Calculated properties

rhombohedral Sb3Te2 (space group R-3m) was studied in r²SCAN, where its E_form equals 0.0 eV/atom.
Within r²SCAN, rhombohedral VSiO2 (space group R-3m) is found to have an E_form of -1.8 eV/atom.
Within GGA-PBEsol, tetragonal intermetallic LaAgIn3 (space group I4mm) is found to have an E_form of -0.4 eV/atom.
ZrTaNbN (space group P4mm) (1 + 1 superlattice) was studied in r²SCAN, where its E_form equals -1.0 eV/atom.
Within RPA@r2SCAN, Rh3Sn (space group Pm-3m) is found to have an E_form of -0.3 eV/atom.
Rb2Pt3Se4 (space group Fmmm) was studied in MS2 (remark: doubtful: it includes the strain energy of another functional's geometry), where its E_form equals -0.7 eV/atom.
Within r2SCAN+SOC, monoclinic intermetallic Sc3CuPt (space group P2/m) (1 + 1 superlattice) is found to have an E_form of -0.6 eV/atom.
tetragonal yttrium ruthenium zinc carbide Y2RuZnC (space group P4/mmm) was studied in r2SCAN+SOC (remark: doubtful: it includes the strain energy of another functional's geometry), where its E_form equals -0.5 eV/atom.
Within HSE06, tetragonal intermetallic Nb2Ru4TiAl (space group P4/mmm) (1 + 1 superlattice) (remark: doubtful: it includes the strain energy of another functional's geometry) is found to have an E_form of -0.8 eV/atom.
orthorhombic intermetallic MnNi5 (space group Amm2) was studied in GGA-PBEsol, where its E_form equals 0.0 eV/atom.
Within r²SCAN, U2SbAsSe2 (space group P-4m2) (1 + 1 superlattice) is found to have an E_form of -1.3 eV/atom.
Ca2PtRhSi2 (space group P-4m2) (1 + 1 superlattice) was studied in rVV10 (remark: doubtful: it includes the strain energy of another functional's geometry), where its E_form equals -0.7 eV/atom.
V3Mo3RhGa (space group R3) (1 + 1 superlattice) was studied in r²SCAN, where its E_form equals -0.2 eV/atom.
Within LDA, hexagonal Nb2SiC (space group P63/mmc) (remark: doubtful: it includes the strain energy of another functional's geometry) is found to have an E_form of -0.6 eV/atom.
Ti2CdAu (space group Pmm2) (3 + 3 superlattice) was studied in rMS-RPBEl (remark: doubtful: it includes the strain energy of another functional's geometry), where its E_form equals -0.3 eV/atom.
Within PET-OMat-S (machine-learned potential), monoclinic intermetallic Hf2Zr2RuRh3 (space group Cm) (2 + 2 superlattice) is found to have an E_form of -0.8 eV/atom.